Within r2SCAN molecular dynamics, one impact of a neutral 6.8 eV Xe atom on clean (111)-oriented platinum surface (incident axis tilted 45° from the surface normal, two top-layer Pt atoms 1.63 and 1.95 Å off axis, slab T = 0 K) (remark: one trajectory, not a mean) is found to have a maximum xenon penetration past the outermost surface atom (negative if short of it) of -1.75 Å, a minimum over time of the distance from the projectile to the nearest Pt atom of 2.30 Å and a maximum E_recoil over all Pt atoms of the slab of 0.77 eV.